{"compound": "AlAu3Y4", "space_group": "Pmm2", "system": "Zn substituting for Au (Zn_Au) (site 1 of 3), on 1 of 12 sublattice sites", "method": "hybrid DFT (HSE06)", "remark": "doubtful: it includes the strain energy of another functional's geometry", "substitution energy [eV]": 1.0}
{"compound": "β-WP2", "system": "Zn substituting for W (Zn_W), on 1 of 12 sublattice sites", "method": "BLYP", "remark": "doubtful: it includes the strain energy of another functional's geometry", "substitution energy [eV]": 2.4}
{"compound": "HfCoF6", "space_group": "Fm-3m", "system": "Cu substituting for Co (Cu_Co), on 1 of 4 sublattice sites", "method": "DFT (r2SCAN)", "remark": "doubtful: the run may have ended in a false, metastable or unconverged electronic or spin state", "substitution energy [eV]": 0.8}
{"compound": "In2GeSiO7", "space_group": "Cm", "system": "Pb substituting for In (Pb_In), on 1 of 6 sublattice sites", "method": "hybrid DFT (HSE06)", "remark": "doubtful: it includes the strain energy of another functional's geometry", "substitution energy [eV]": 2.6}
{"compound": "Ba4Ge2O", "space_group": "P21/m", "system": "Sn substituting for Ge (Sn_Ge) (site 1 of 2), on 1 of 8 sublattice sites", "method": "WC", "remark": "doubtful: it includes the strain energy of another functional's geometry", "substitution energy [eV]": -0.2}
{"compound": "In2Si2O7", "space_group": "C2/m", "system": "Rh substituting for Si, 1 in 6", "method": "r2SCAN+rVV10", "substitution energy [eV]": 8.8}
{"compound": "MoTa2HfC3", "space_group": "R3m", "system": "Pb substituting for Ta (Pb_Ta) (site 1 of 2), on 1 of 8 sublattice sites", "method": "DFT (r2SCAN)", "substitution energy [eV]": 3.5}
{"compound": "Ni2Zr2P3", "space_group": "P-1", "system": "Au substituting for Ni (Au_Ni) (site 1 of 2), on 1 of 8 sublattice sites", "method": "PET-OMat-S (machine-learned potential)", "substitution energy [eV]": 1.7}
{"compound": "Al5RuMo2", "space_group": "P4/mmm", "system": "Ag substituting for Ru (Ag_Ru), on 1 of 4 sublattice sites", "method": "DFT-PBEsol", "substitution energy [eV]": 0.2}
{"compound": "Y2PtCu4Ga3", "space_group": "P-4m2", "system": "Zr substituting for Y, 1 in 8", "method": "r2SCAN+SOC", "remark": "doubtful: it includes the strain energy of another functional's geometry", "substitution energy [eV]": 0.9}
{"compound": "GaCuAg", "space_group": "P-6m2", "system": "In substituting for Ga (In_Ga), on 1 of 12 sublattice sites", "method": "PET-MAD-S 1.6 (machine-learned potential)", "substitution energy [eV]": 0.3}
{"compound": "Cs4HF3", "space_group": "Pm-3m", "system": "O substituting for F, 1 in 12", "method": "DFT-PBEsol", "substitution energy [eV]": 4.0}
{"compound": "BaSbAs2", "space_group": "C2/m", "system": "In substituting for Sb (In_Sb), on 1 of 8 sublattice sites", "method": "PET-MAD-S 1.6 (machine-learned potential)", "substitution energy [eV]": 0.2}
{"compound": "In5AlAs2Sb4", "space_group": "Pm", "system": "Pb substituting for In (site 1 of 5), 1 in 10", "method": "PET-OMat-S (machine-learned potential)", "substitution energy [eV]": 0.7}
{"compound": "Rh3YP", "space_group": "I4mm", "system": "Ag substituting for Rh (Ag_Rh) (12-fold site), on 1 of 15 sublattice sites", "method": "hybrid DFT (HSE06)", "substitution energy [eV]": 1.2}
{"compound": "Ti4Ni3", "space_group": "R-3", "system": "W substituting for Ti (site 1 of 3), 1 in 16", "method": "hybrid DFT (HSE06)", "substitution energy [eV]": -0.5}
{"compound": "rhombohedral Al4C3", "system": "Rh substituting for Al (Rh_Al) (4-fold site), on 1 of 28 sublattice sites", "method": "SevenNet-0 (machine-learned potential)", "substitution energy [eV]": 1.5}
{"compound": "TiHfS2Se2", "space_group": "P3m1", "system": "Te substituting for S (Te_S) (site 2 of 4), on 1 of 12 sublattice sites", "method": "r2SCAN+D3(BJ)", "substitution energy [eV]": 1.6}
{"compound": "TaRuCoAl", "space_group": "F-43m", "system": "Zn substituting for Al, 1 in 8", "method": "hybrid DFT (HSE06)", "substitution energy [eV]": 1.4}
{"compound": "HgCd3Te4", "space_group": "Amm2", "system": "Ag substituting for Hg (Ag_Hg), on 1 of 4 sublattice sites", "method": "DFT (r2SCAN)", "remark": "doubtful", "substitution energy [eV]": 0.6}
{"compound": "Ga6P2As3Sb", "space_group": "Pmm2", "system": "Cd substituting for Ga (Cd_Ga) (site 1 of 4), on 1 of 12 sublattice sites", "method": "r2SCAN+SOC", "remark": "doubtful", "substitution energy [eV]": 1.1}
{"compound": "D03 AlCu3", "system": "Au substituting for Al (Au_Al), on 1 of 8 sublattice sites", "method": "hybrid DFT (HSE06)", "remark": "doubtful", "substitution energy [eV]": 0.7}
{"compound": "Sr2SnO4", "space_group": "P42/ncm", "system": "Pb substituting for Sr, 1 in 8", "method": "MACE-MPA-0 (machine-learned potential)", "substitution energy [eV]": 3.8}
{"compound": "In2S3", "space_group": "R-3c", "system": "Ti substituting for In (Ti_In), on 1 of 16 sublattice sites", "method": "DFT (r2SCAN)", "remark": "doubtful: the run may have ended in a false, metastable or unconverged electronic or spin state", "substitution energy [eV]": -1.5}
{"compound": "Sn3ZrS6Se2", "space_group": "P3m1", "system": "P substituting for S (P_S) (site 4 of 6), on 1 of 18 sublattice sites", "method": "rVV10", "substitution energy [eV]": 2.0}
{"compound": "Ta2Hf3Ge3", "space_group": "P63/mcm", "system": "Pb substituting for Ge (Pb_Ge), on 1 of 12 sublattice sites", "method": "hybrid DFT (HSE06)", "remark": "doubtful: it includes the strain energy of another functional's geometry", "substitution energy [eV]": 2.3}
{"compound": "TaWS4", "space_group": "Pmmn", "system": "Nb substituting for Ta, 1 in 4", "method": "rVV10", "substitution energy [eV]": -0.1}
{"compound": "PdTiGe", "space_group": "P31m", "system": "Ta substituting for Ti (Ta_Ti), on 1 of 9 sublattice sites", "method": "MACE-MPA-0 (machine-learned potential)", "substitution energy [eV]": 0.9}
{"compound": "Ir3Y5", "space_group": "P63/mcm", "system": "Hf substituting for Y (Hf_Y) (14-fold site), on 1 of 20 sublattice sites", "method": "r2SCAN+rVV10", "substitution energy [eV]": 0.0}
{"compound": "Nb3Si2", "space_group": "P4/mbm", "system": "Rh substituting for Si (Rh_Si), on 1 of 12 sublattice sites", "method": "DFT (r2SCAN)", "substitution energy [eV]": 0.6}
{"compound": "rock-salt GaTe", "system": "Si substituting for Ga (Si_Ga), on 1 of 27 sublattice sites", "method": "DFT-PBEsol", "substitution energy [eV]": 0.8}
{"compound": "ZrHf2SeTe5", "space_group": "P3m1", "system": "Nb substituting for Hf (Nb_Hf) (next to 6 Te), on 1 of 8 sublattice sites", "method": "rVV10", "substitution energy [eV]": 1.4}